Simulation summary

Ti3Al in Pmmn by r2SCAN → mean interband ε2 from 800 to 2500 nm 40
MgPd$_{4}$Au$_{3}$ intermetallic in I4/mmm by r2SCAN → mean interband ε2 from 800 to 2500 nm 43
Hf$_{6}$ZnIn intermetallic in P4/mmm by r2SCAN → mean interband ε2 from 800 to 2500 nm 49
titanium copper phosphide (TiCuP) in Pnma by r2SCAN → mean interband ε2 from 800 to 2500 nm 36
LaNiCu$_{2}$ intermetallic in Cmcm by r2SCAN → mean interband ε2 from 800 to 2500 nm 35
ZrPd$_{8}$Ga$_{2}$ intermetallic in C2/m by r2SCAN → mean interband ε2 from 800 to 2500 nm 43
cerium iron boride (Ce$_{5}$Fe$_{2}$B$_{6}$) in R$\bar{3}$m by r2SCAN → mean interband ε2 from 800 to 2500 nm 40
scandium niobium hydride (ScNbH$_{4}$) in P4/mmm by r2SCAN → mean interband ε2 from 800 to 2500 nm 33
MgGa$_{8}$ intermetallic in I4/mmm by r2SCAN → mean interband ε2 from 800 to 2500 nm 124
scandium palladium antimonide (Sc$_{3}$Pd$_{12}$Sb) in P4/mmm by r2SCAN → mean interband ε2 from 800 to 2500 nm 31
molybdenum phosphide (MoP) in Pnma by r2SCAN → mean interband ε2 from 800 to 2500 nm 34
ZrTi2Ni9 in R3m by r2SCAN → mean interband ε2 from 800 to 2500 nm 36
Sc$_{3}$CSb in Cmcm by r2SCAN → mean interband ε2 from 800 to 2500 nm 15
La3NbSb5 in P63/mcm by r2SCAN+rVV10 → mean interband ε2 from 800 to 2500 nm 26
LaCoCuAl$_{5}$ intermetallic in Imm2 by r2SCAN → mean interband ε2 from 800 to 2500 nm 31
lanthanum ruthenium phosphide (LaRu$_{4}$P$_{3}$) in P4/mmm by r2SCAN → mean interband ε2 from 800 to 2500 nm 33
Yb$_{2}$Pd$_{2}$In intermetallic in P4/mbm by r2SCAN → mean interband ε2 from 800 to 2500 nm 55
cesium cobalt osmium phosphide (CsCoOsP$_{2}$) in I$\bar{4}$m2 by r2SCAN → mean interband ε2 from 800 to 2500 nm 5.9
La$_{6}$Pd$_{5}$Ag intermetallic in Immm by r2SCAN → mean interband ε2 from 800 to 2500 nm 11
TeSe in Pmmn by r2SCAN+rVV10 → mean interband ε2 from 800 to 2500 nm 9.1
Pt$_{3}$Cu$_{3}$Zn$_{2}$ intermetallic in Pmmm by r2SCAN → mean interband ε2 from 800 to 2500 nm 31
tetragonal Li2PaPd5 in I4/mmm by r2SCAN → mean interband ε2 from 800 to 2500 nm 23
Zr$_{6}$RhGa intermetallic in R$\bar{3}$ by r2SCAN → mean interband ε2 from 800 to 2500 nm 56
Y$_{2}$NiIrIn$_{4}$ intermetallic in Amm2 by r2SCAN → mean interband ε2 from 800 to 2500 nm 29